Simulation summary

* trigonal ordered Ga₀.₂₅Al₀.₇₅As [P3̄m1], silicon substitutional on aluminum (site 2 of 2), 1 in every 12 substituted: r2SCAN density of electronic states g(E) within roughly 0.4 eV on either side of the Fermi level 0.258 states/eV per atom
* TaInS2 [P3m1], Br substituting for S, 1 in 18: PBE density of electronic states g(E) within roughly 0.4 eV on either side of the Fermi level 0.331 states/eV per atom
* C15 CaAl₂, tin substitutional on aluminum, 1 in every 16 substituted: WC density of electronic states g(E) within roughly 0.4 eV on either side of the Fermi level 0.491 states/eV per atom
* monoclinic In₃GaGeTe₅ [C2]: PBEsol density of electronic states g(E) within roughly 0.4 eV on either side of the Fermi level 0.396 states/eV per atom
* trigonal tantalum heminitride [P3̄1m], neutral interstitial hydrogen atom, supercell of 27 atoms: PBEsol density of electronic states g(E) within roughly 0.4 eV on either side of the Fermi level 0.377 states/eV per atom
* hexagonal tungsten mononitride [P6₃/mmc], bismuth substitutional on tungsten (site 1 of 2), dopant: Bi, 25%: r2SCAN+rVV10 density of electronic states g(E) within roughly 0.4 eV on either side of the Fermi level 0.339 states/eV per atom
* NaLiSn4As4 [P-1], Ga substituting for Sn (site 1 of 2), 1 in 12: r2SCAN density of electronic states g(E) within roughly 0.4 eV on either side of the Fermi level 0.226 states/eV per atom
* hcp lanthanum metal: TPSS density of electronic states g(E) within roughly 0.4 eV on either side of the Fermi level 1.806 states/eV per atom